{"formula": "orthorhombic ordered PbS0.5Se0.5", "sg": "Amm2, no. 38", "xc": "LDA", "lowest optical phonon frequency at Γ (imaginary shown as negative) [cm-1]": -39.87}
{"formula": "trigonal ordered AlIn0.5Ga0.5O3", "sg": "P-3m1, no. 164", "xc": "SevenNet-l3i5 (machine-learned potential)", "lowest optical phonon frequency at Γ (imaginary shown as negative) [cm-1]": 94.90}
{"formula": "tetragonal RbAgCuBr4", "sg": "I-4m2, no. 119", "xc": "PET-OMat-S (machine-learned potential)", "lowest optical phonon frequency at Γ (imaginary shown as negative) [cm-1]": -33.01}
{"formula": "orthorhombic ordered In0.75Ga0.25P0.25Sb0.75", "sg": "Pmm2, no. 25", "xc": "PET-OMAD-S (machine-learned potential)", "lowest optical phonon frequency at Γ (imaginary shown as negative) [cm-1]": 35.98}
{"formula": "Ta2Nb5VN8", "sg": "P3m1", "xc": "PET-MAD-S 1.6 (machine-learned potential)", "lowest optical phonon frequency at Γ (imaginary shown as negative) [cm-1]": 24.72}
{"formula": "MoAl2", "sg": "P4/mmm", "case": "-0.75% biaxial strain in the (001) plane", "xc": "EAM (force field)", "lowest optical phonon frequency at Γ (imaginary shown as negative) [cm-1]": -56.60}
{"formula": "tetragonal tantalum phosphide", "sg": "I4_1md, no. 109", "case": "+1.12% [100]/[001] shear strain", "xc": "PBEsol", "lowest optical phonon frequency at Γ (imaginary shown as negative) [cm-1]": 143.8}
{"formula": "tetragonal ordered Hf0.25Ti0.75", "sg": "P4/mmm, no. 123", "case": "+6.75% [110]/[001] shear strain", "xc": "r2SCAN", "lowest optical phonon frequency at Γ (imaginary shown as negative) [cm-1]": 102.0}
{"formula": "TeO3", "sg": "R-3c", "case": "+1.12% shear strain between [0001] and [11-20]", "xc": "MACE-MPA-0+D3(BJ) (machine-learned potential)", "lowest optical phonon frequency at Γ (imaginary shown as negative) [cm-1]": 213.1}
{"formula": "orthorhombic ordered Si0.5Ge0.5", "sg": "Pmma, no. 51", "case": "biaxially strained by -3% in the (100) plane", "xc": "PET-OMAD-S (machine-learned potential)", "lowest optical phonon frequency at Γ (imaginary shown as negative) [cm-1]": 82.49}
{"formula": "half-Heusler HfPtGe", "sg": "F-43m", "xc": "PBE", "lowest optical phonon frequency at Γ (imaginary shown as negative) [cm-1]": 167.0}
{"formula": "WMoS2Te2", "sg": "P-6m2", "case": "-1% uniaxial strain along [0001]", "xc": "PET-OMAD-S+D3(BJ) (machine-learned potential)", "lowest optical phonon frequency at Γ (imaginary shown as negative) [cm-1]": 40.19}